Computed values

compound	space group	system	method	maximum atomic displacement in the host lattice [Å]
trigonal Mg2STe2Zn	P3m1	neutral interstitial O atom (O_i), 24-atom cell	DFT-r2SCAN	1.675
hexagonal SSeTa	P63mc	neutral interstitial H atom (H_i), 24-atom cell	PBE+D3(BJ)	0.133
Al8Se7S	Cm	neutral Li interstitial, 32-atom cell	PBE+D3(BJ)	0.159
orthorhombic Cd3S3SeZn	Ima2	neutral interstitial O atom (O_i), 32-atom cell	DFT-PBEsol	0.452
BaAl4	I4/mmm	neutral Al interstitial, 25-atom cell	DFT-PBEsol	2.254
Ga2SeS	R3m	neutral S interstitial, 52-atom cell	PBE+D3(BJ)	1.019
NaCl-type strontium oxide	-	neutral interstitial H atom (H_i), 32-atom cell	DFT-PBE	0.246
triclinic As2GaIn5P4	P1	neutral interstitial P (P_i), 24-atom cell	DFT-PBEsol	1.279
rhombohedral LuO2Rb	R-3m	neutral interstitial H atom (H_i), 28-atom cell	DFT-r2SCAN	0.204
trigonal Se	P3221	neutral H interstitial, 27-atom cell	DFT-PBEsol	0.474
orthorhombic ordered Hf0.75Zr0.25O2	Pmm2	neutral vacant O site (Va_O) (site 6 of 6), 24-atom cell	DFT-PBE	0.112
Ge2Si7C3	Cm	neutral Ge-on-C antisite (site 1 of 3), 36-atom cell	DFT-r2SCAN	0.388
rhombohedral tin carbide	R3m	neutral interstitial Cu atom (Cu_i), 32-atom cell	DFT-PBEsol	0.125
Gd2O3	Ia-3	neutral Li interstitial, 40-atom cell	DFT-PBE	0.223
Rh2O3(II)-type alumina	-	neutral interstitial Li atom (Li_i), 40-atom cell	DFT-PBE	0.316
tetragonal ordered In0.2Al0.8	I4/mmm	neutral interstitial B atom (B_i), 25-atom cell	DFT-PBE	0.248